First-principles data

Formula, Space group, System, Method, Remark, Vacuum work function [eV]
W₂MoSi₆, "Fmmm, no. 69", "(110) surface, 3.9 Å film", GGA-PBEsol, -, 5.0
AgRu, "P-6m2, no. 187", "(11-20) surface, 5.4 Å film", GGA-PBE, -, 4.5
AuCu3-type YSn3, Pm-3m, "(111) surface, 5.4 Å film", LDA, -, 4.4
ZrVP, Pnma, "(100) surface, 6.6 Å film", revPBE, -, 4.1
rock-salt indium monotelluride, -, "(110) surface, 13.1 Å film", GGA-PBEsol, -, 4.4
HfZrTiN₃, "Imm2, no. 44", "(010) surface, 6.7 Å film", GGA-PBEsol, -, 2.5
NiAl2, Immm, "(001) surface, 8.0 Å film", r²SCAN, -, 4.2
rock-salt cadmium oxide, -, "(001) surface, 7.0 Å film", revPBE+D3(BJ), doubtful, 4.6
Sn (tin), -, "slab cut parallel to the (111) plane, about 8 Å thick, with Ge for the outermost Sn", LDA, doubtful, 4.3
Fe (iron), -, "slab cut parallel to the (001) plane, about 10 Å thick, with Co for the outermost Fe", GGA-PBE, -, 4.1
RhCu₂, "I4/mmm, no. 139", "(001) surface, 10.9 Å film", GGA-PBEsol, -, 4.4
AuIn, -, "slab cut parallel to the (110) plane, about 8 Å thick, with Cu for the outermost Au", GGA-PBEsol, -, 4.3
HfSTe, "P3m1, no. 156", "freestanding sheet, 4 layers", PBE+D3(BJ), doubtful, 4.6
SnPbGe2, Pmn21, "(100) surface, 6.6 Å film", r²SCAN+D3(BJ), -, 4.8
MoCoSi, F-43m, "(110) surface, 9.7 Å film", RPBE, -, 4.4
CrFe₂, "P-3m1, no. 164", "(10-10) surface, 10.3 Å film", GGA-PBEsol, -, 4.5
YCI, -, "neutral C vacancy in a sheet, 24-atom cell", GGA-PBEsol, -, 4.4
Nb₂CS₂, -, "In incorporated on the Nb sublattice in a sheet, 1 in 14", LDA, -, 5.9
OsSb2, Pnnm, "(100) surface, 11.9 Å film", HSE, -, 4.8
TaW₂Mo₃, "Cmm2, no. 35", "(010) surface, 4.5 Å film", GGA-PBEsol, -, 4.7
RhCo, -, "slab cut parallel to the (100) plane, about 8 Å thick ({0001} on the underlying hexagonal axes), with Ni for the outermost Co", GGA-PBEsol, -, 5.2
CsCl-type ruthenium aluminide, -, "(110) surface, 8.4 Å film", r²SCAN, -, 4.8
TiV₃Al₂C₂, "P3m1, no. 156", "(11-20) surface, 7.3 Å film", GGA-PBEsol, -, 3.7
half-Heusler MgCuBi, -, "(110) surface, 11.2 Å film", optB88-vdW, -, 4.3